Simulation summary

Q: What does r²SCAN give for hexagonal Hf₉Re₄Be (No. 194)?
A: The energy liberated on incorporation of F₂ is 10.09 eV per molecule and the first-step gravimetric F₂ capacity is 20.9 %.

Task: estimate the r²SCAN result for hexagonal Hf₉Re₄Si (No. 194).
Answer: energy liberated on incorporation of F₂ 10.10 eV per molecule and first-step gravimetric F₂ capacity 16.0 %